{"formula": "CeCu2SiGe(100) slab", "sg": "No. 107", "case": "4.1 Å thick film", "xc": "GGA-PBE", "remark": "doubtful", "electronic DOS in a window of about ±0.2 eV centered on the Fermi energy [states/eV per atom]": 1.423}
{"formula": "WP2 (tungsten diphosphide)", "sg": "No. 36", "case": "(100)-oriented surface, 9.5 Å thick film", "xc": "r²SCAN", "electronic DOS in a window of about ±0.2 eV centered on the Fermi energy [states/eV per atom]": 0.555}
{"formula": "B20 NiSi", "sg": "P213", "case": "(001) surface, 11.3 Å film", "xc": "WC", "electronic DOS in a window of about ±0.2 eV centered on the Fermi energy [states/eV per atom]": 0.366}
{"formula": "NaYAgIn(110) slab", "sg": "No. 99", "case": "10.3 Å thick film", "xc": "r²SCAN", "electronic DOS in a window of about ±0.2 eV centered on the Fermi energy [states/eV per atom]": 0.560}